Computed values

[PBEsol] CsRbAuP in Ama2: transverse speed of sound in a polycrystal = 1.100 km/s, elastic Debye temperature = 116.0 K
[PET-OMAD-S (machine-learned potential)] CuPdAu7 in P312: transverse speed of sound in a polycrystal = 1.251 km/s, elastic Debye temperature = 167.3 K
[PBEsol] RbLiCd3O4 in Cm: transverse speed of sound in a polycrystal = 2.102 km/s, elastic Debye temperature = 283.1 K
[HSE06] IrPdNi4Ge4Si2 in I4mm: transverse speed of sound in a polycrystal = 2.168 km/s, elastic Debye temperature = 304.5 K